First-principles data

## TiTaNbC3 [P-3m1], at 4 GPa
LDA results
mean density of states in a window of roughly ±0.4 eV centred on EF: 0.310 states/eV per atom

## TaMn4Al8 [I4/mmm]
r2SCAN results
mean density of states in a window of roughly ±0.4 eV centred on EF: 0.617 states/eV per atom

## CoNiSi4 [C2/m], -3.6% uniaxial strain along [100], other dimensions held
PBEsol results
mean density of states in a window of roughly ±0.4 eV centred on EF: 0.172 states/eV per atom
strain energy: 18.10 meV per atom
uniaxial stress (tension positive): -13.16 GPa

## Pb3HfNb2O9 [Cmmm], +3% uniaxial strain along [010]
PBE results
mean density of states in a window of roughly ±0.4 eV centred on EF: 0.317 states/eV per atom
strain energy: 5.232 meV per atom
uniaxial stress (tension positive): 3.616 GPa